DFT results

Sc₃MgGa₂ (P-3m1)
functional: r2SCAN
unscreened plasma energy of free electrons: 2.70 eV
lowest plasmon: 13.77 eV
sunlight absorbed by an opaque piece: 45 %
daylight through a 10 nm film: 20 %
width of hyperbolic range: 0.00 eV
mean interband ε2 from 800 to 2500 nm: 22

Mg₂Pt₃Zn₄ (C2/m)
functional: r2SCAN
unscreened plasma energy of free electrons: 6.25 eV
least unscreened plasma energy over polarisations: 5.94 eV
lowest plasmon: 15.26 eV
plasmonic quality −ε1/ε2 at 633 nm: 0.45
sunlight absorbed by an opaque piece: 33 %
daylight through a 10 nm film: 30 %

Ti₆AlSn (P-6m2)
functional: r2SCAN
unscreened plasma energy of free electrons: 2.40 eV
least unscreened plasma energy over polarisations: 2.08 eV
lowest plasmon: 16.96 eV
sunlight absorbed by an opaque piece: 42 %
daylight through a 10 nm film: 21 %
width of hyperbolic range: 0.00 eV

Cs3Ag2Br6 (I4/mmm)
functional: r²SCAN+rVV10
unscreened plasma energy of free electrons: 1.91 eV
least unscreened plasma energy over polarisations: 0.02 eV
lowest plasmon: 1.08 eV
interband onset: 1.06 eV
width of clear window above plasmon: 0.00 eV
sunlight absorbed by an opaque piece: 85 %